Computed values

According to r²SCAN, BAs in F-43m (in tension along [221], other stresses relaxed) has a strain energy (at 1% tensile strain) of 1.4 meV/atom, a strain energy (at 2.5% tensile strain) of 8.5 meV/atom, a strain energy (at 5% tensile strain) of 32.1 meV/atom, a strain energy (at 7.5% tensile strain) of 68.4 meV/atom, a strain energy (at 10% tensile strain) of 114.8 meV/atom and a strain energy (at 12.5% tensile strain) of 168.9 meV/atom. At the r²SCAN level, hexagonal Si2Ti in P6222 (C40-type, sheared along [-12-1-3] on the (11-21) plane, remaining stresses relaxed to zero) shows a strain energy (at 1.4% shear strain) of 1.1 meV/atom, a strain energy (at 3.5% shear strain) of 6.6 meV/atom, a strain energy (at 7% shear strain) of 25.8 meV/atom, a strain energy (at 10.5% shear strain) of 56.0 meV/atom, a strain energy (at 14% shear strain) of 94.2 meV/atom and a strain energy (at 17.5% shear strain) of 136.8 meV/atom. At the r²SCAN level, hexagonal CSi in P63mc (wurtzite phase, under uniaxial tensile stress in the [0001] direction) shows a strain energy (at 1% tensile strain) of 1.8 meV/atom, a strain energy (at 2.5% tensile strain) of 11.0 meV/atom, a strain energy (at 5% tensile strain) of 42.4 meV/atom, a strain energy (at 7.5% tensile strain) of 91.0 meV/atom, a strain energy (at 10% tensile strain) of 153.3 meV/atom and a strain energy (at 12.5% tensile strain) of 225.1 meV/atom. At the r²SCAN level, hexagonal MoP in P-6m2 (structure type WC, shear plane (10-10), shear direction [-12-10], other σij = 0) shows a strain energy (at 1.4% shear strain) of 1.1 meV/atom, a strain energy (at 3.5% shear strain) of 6.7 meV/atom, a strain energy (at 7% shear strain) of 26.3 meV/atom, a strain energy (at 10.5% shear strain) of 57.6 meV/atom, a strain energy (at 14% shear strain) of 98.8 meV/atom and a strain energy (at 17.5% shear strain) of 147.6 meV/atom. At the r²SCAN level, orthorhombic N2OSi2 in Cmc21 (sinoite structure (c < b < a), shear system (001)[110], all other stresses zero) shows a strain energy (at 1.4% shear strain) of 0.5 meV/atom, a strain energy (at 3.5% shear strain) of 3.4 meV/atom, a strain energy (at 7% shear strain) of 13.8 meV/atom, a strain energy (at 10.5% shear strain) of 31.0 meV/atom, a strain energy (at 14% shear strain) of 55.2 meV/atom and a strain energy (at 17.5% shear strain) of 86.2 meV/atom. At the r²SCAN level, hexagonal CdS in P63mc (wurtzite phase, under uniaxial tensile stress in the [10-10] direction) shows a strain energy (at 15% tensile strain) of 88.0 meV/atom, a strain energy (at 17.5% tensile strain) of 117.5 meV/atom, a strain energy (at 19.4% tensile strain) of 141.5 meV/atom, a strain energy (at 20% tensile strain) of 149.0 meV/atom and a strain energy (at 20.3% tensile strain) of 152.9 meV/atom.